Calculated properties

r²SCAN predicts that MgS2Sr (P4/mmm, no. 123) has a heat of formation of -1.86 eV atom⁻¹.

As measured, H2Mg (P42/mnm) has a formation enthalpy of -74.7 kJ/mol, or -0.258 eV/atom (from hydrogen absorption/desorption, DSC and Sieverts). PET-OMAD-S (machine-learned potential) gives γ-H2Mg (initial structure: Pbcn) a heat of formation of -0.21 eV atom⁻¹.

PET-OMat-S (machine-learned potential) predicts that Ga2NV3 (P4132, no. 213) has a heat of formation of -0.62 eV atom⁻¹.

PBEsol gives BaS6Sn2Sr (P-6m2, no. 187) a heat of formation of -1.00 eV atom⁻¹.

PBEsol gives TaNb2P3 (Amm2) a heat of formation of -1.07 eV atom⁻¹.

rSCAN predicts that MoNa2O6Ti (R3, no. 146) (remark: doubtful: it includes the strain energy of another functional's geometry) has a heat of formation of -2.57 eV atom⁻¹.

PBEsol predicts that antiperovskite CTi3Tl has a heat of formation of -0.54 eV atom⁻¹.

SevenNet-l3i5 (machine-learned potential) gives CdSnO3 (C2/m) a heat of formation of -1.35 eV atom⁻¹.

PET-MAD-S 1.6 (machine-learned potential) predicts that AgCl6Li5 (C2/m, no. 12) has a heat of formation of -1.84 eV atom⁻¹.

PBE gives In3LiMn6Sb3 (P-6m2, no. 187) (remark: doubtful: it includes the strain energy of another functional's geometry) a heat of formation of 0.07 eV atom⁻¹.

PET-OMat-S (machine-learned potential) predicts that Pb5SSe4 (R3m) (remark: doubtful: it relaxed to a cell whose proportions differ from the given one's by over 8%) has a heat of formation of -0.42 eV atom⁻¹.

MACE-MPA-0 (machine-learned potential) gives ClInPSc (P4mm, no. 99) (remark: doubtful: it includes the strain energy of another functional's geometry) a heat of formation of -0.80 eV atom⁻¹.